Computed values

With r²SCAN+rVV10, we obtain for C12H10Cl3N2Sb in No. 2 an electron occupation of the 5s subshell per antimony atom of 1.9, an antimony 5s band centre (filled states only, valence band top at zero) of -7.02 eV, an electron occupation of the 5p subshell per antimony atom of 1.7, an antimony 5p band centre (filled states only, valence band top at zero) of -3.73 eV, an electron occupation of the 3p subshell per chlorine atom of 5.5 and a chlorine 3p band centre (filled states only, valence band top at zero) of -2.14 eV.
With r2SCAN meta-GGA, we obtain for VZnZr2 in No. 123 an electron occupation of the 4d subshell per zirconium atom of 3.3, a mean energy of the filled zirconium 4d states measured from the Fermi level of -1.76 eV, an electron occupation of the 3d subshell per vanadium atom of 3.8, a mean energy of the filled vanadium 3d states measured from the Fermi level of -1.82 eV, an electron occupation of the 3d subshell per zinc atom of 9.9 and a mean energy of the filled zinc 3d states measured from the Fermi level of -7.22 eV.
Calculations on Ca2Y3Sn4 in P21/c with r2SCAN meta-GGA yield an electron occupation of the 4d subshell per yttrium atom of 2.0, a mean energy of the filled yttrium 4d states measured from the Fermi level of -2.11 eV, an electron occupation of the 5s subshell per tin atom of 1.4, a mean energy of the filled tin 5s states measured from the Fermi level of -7.48 eV, an electron occupation of the 5p subshell per tin atom of 3.4 and a mean energy of the filled tin 5p states measured from the Fermi level of -2.10 eV.
With r²SCAN+rVV10, we obtain for BaRh2Sb in No. 166 an electron occupation of the 5p subshell per barium atom of 6.0, a mean energy of the filled barium 5p states measured from the Fermi level of -13.53 eV, an electron occupation of the 4d subshell per rhodium atom of 8.7, a mean energy of the filled rhodium 4d states measured from the Fermi level of -2.13 eV, an electron occupation of the 5s subshell per antimony atom of 1.6 and a mean energy of the filled antimony 5s states measured from the Fermi level of -10.29 eV.
Calculations on Fr4TlF5 in I4 with r2SCAN meta-GGA yield an electron occupation of the 6s subshell per thallium atom of 1.8, a thallium 6s band centre (filled states only, valence band top at zero) of -2.47 eV, an electron occupation of the 6p subshell per thallium atom of 0.6, a thallium 6p band centre (filled states only, valence band top at zero) of -2.35 eV, an electron occupation of the 2p subshell per fluorine atom of 5.8 and a fluorine 2p band centre (filled states only, valence band top at zero) of -1.51 eV.
Calculations on SrP2O6 in P21/c with r2SCAN meta-GGA yield an electron occupation of the 3p subshell per phosphorus atom of 1.1, a phosphorus 3p band centre (filled states only, valence band top at zero) of -5.40 eV, an electron occupation of the 2p subshell per oxygen atom of 5.1 and an oxygen 2p band centre (filled states only, valence band top at zero) of -2.51 eV.
With r2SCAN meta-GGA, we obtain for Ca2O10Si2SnTi in No. 2 an electron occupation of the 3p subshell per silicon atom of 0.9, a silicon 3p band centre (filled states only, valence band top at zero) of -3.89 eV, an electron occupation of the 2p subshell per oxygen atom of 5.1 and an oxygen 2p band centre (filled states only, valence band top at zero) of -2.17 eV.
With r²SCAN+rVV10, we obtain for C6H4CdN2O4S3 in P212121 an electron occupation of the 4d subshell per cadmium atom of 10, a cadmium 4d band centre (filled states only, valence band top at zero) of -6.44 eV, an electron occupation of the 2p subshell per carbon atom of 2.3, a carbon 2p band centre (filled states only, valence band top at zero) of -5.41 eV, an electron occupation of the 2p subshell per oxygen atom of 4.7 and an oxygen 2p band centre (filled states only, valence band top at zero) of -3.34 eV.
Calculations on CoGaRu2Sc4 in No. 166 with r2SCAN meta-GGA yield an electron occupation of the 4s subshell per gallium atom of 1.2, a mean energy of the filled gallium 4s states measured from the Fermi level of -6.79 eV, an electron occupation of the 4p subshell per gallium atom of 2.6 and a mean energy of the filled gallium 4p states measured from the Fermi level of -2.35 eV.
Calculations on EuGe7Ir3 in No. 167 with r2SCAN meta-GGA yield an electron occupation of the 4s subshell per germanium atom of 1.4, a mean energy of the filled germanium 4s states measured from the Fermi level of -8.72 eV, an electron occupation of the 4p subshell per germanium atom of 2.6 and a mean energy of the filled germanium 4p states measured from the Fermi level of -4.11 eV.
With r2SCAN meta-GGA, we obtain for Au3GeSn4Sr2 in No. 115 an electron occupation of the 4s subshell per germanium atom of 1.6, a mean energy of the filled germanium 4s states measured from the Fermi level of -8.40 eV, an electron occupation of the 4p subshell per germanium atom of 2.8 and a mean energy of the filled germanium 4p states measured from the Fermi level of -3.68 eV.
With r²SCAN+U, we obtain for CrCsO8P2 in No. 12 an electron occupation of the 2p subshell per oxygen atom of 4.9 and a mean energy of the filled oxygen 2p states measured from the Fermi level of -3.02 eV.
With r²SCAN+rVV10, we obtain for AuInLa2Se5 in No. 36 an electron occupation of the 5d subshell per lanthanum atom of 1.8, an electron occupation of the 4f subshell per lanthanum atom of 0.2, a lanthanum 4f band centre (filled states only, valence band top at zero) of -1.56 eV, an electron occupation of the 5d subshell per gold atom of 9.6, a gold 5d band centre (filled states only, valence band top at zero) of -3.72 eV and an electron occupation of the 5s subshell per indium atom of 1.0.
Calculations on KAtO3 in R3m with r2SCAN meta-GGA yield an electron occupation of the 3p subshell per potassium atom of 6.0, a potassium 3p band centre (filled states only, valence band top at zero) of -12.60 eV, an electron occupation of the 6p subshell per astatine atom of 1.9, an astatine 6p band centre (filled states only, valence band top at zero) of -5.60 eV, an electron occupation of the 2p subshell per oxygen atom of 5.0 and an oxygen 2p band centre (filled states only, valence band top at zero) of -2.66 eV.
Calculations on CaLa2Co4Ga2 in C2/m with r2SCAN meta-GGA yield an electron occupation of the 5d subshell per lanthanum atom of 2.4, a mean energy of the filled lanthanum 5d states measured from the Fermi level of -1.98 eV, an electron occupation of the 4f subshell per lanthanum atom of 0.2, a mean energy of the filled lanthanum 4f states measured from the Fermi level of -1.37 eV, an electron occupation of the 3d subshell per cobalt atom of 7.8 and a mean energy of the filled cobalt 3d states measured from the Fermi level of -2.21 eV.
With r2SCAN meta-GGA, we obtain for strontium metaantimonate in No. 193 an electron occupation of the 5s subshell per antimony atom of 0.7, an antimony 5s band centre (filled states only, valence band top at zero) of -7.39 eV, an electron occupation of the 5p subshell per antimony atom of 1.1, an antimony 5p band centre (filled states only, valence band top at zero) of -3.99 eV, an electron occupation of the 2p subshell per oxygen atom of 5.1 and an oxygen 2p band centre (filled states only, valence band top at zero) of -1.85 eV.